formula; symmetry; case; functional; result
ordered Al₁.₅Ga₂.₅C₃; No. 6; -; HSEsol; computed smallest direct gap 1.889 eV
LiLa₂AuO₂S₂; No. 115; -; PBEsol+D3; computed smallest direct gap 1.567 eV
C₁₀H₁₀Cl₂CdN₆O₂; No. 2; -; evGW@r²SCAN; computed smallest direct gap 6.346 eV
La₂CdZnBi₂O₂; No. 115; -; DFT-HSE06; "computed smallest direct gap 0.985 eV; hole mass (harmonic mean over directions) 0.229 m_e"
RbKPb2Sb2; P3m1; -; M06-SX; computed smallest direct gap 0.862 eV
Ag₂ZnGeS₂Se₂; No. 42; -; DFT-HSE06; computed smallest direct gap 1.108 eV
normal spinel Mg₂SnO₄; -; -; mTASK; computed smallest direct gap 3.801 eV
BaCa₄Te₃Se₂; No. 8; +2.4% isotropic strain within the (010) plane; vdW-DF2; computed smallest direct gap 1.959 eV